Calculated properties

[rev-vdW-DF2] SiH3(NMe2) adsorbed on bare TaC(100), intact molecule, surface coverage 0.78 nm^-2: shortest bond from adsorbate Si to surface C = 1.84 Å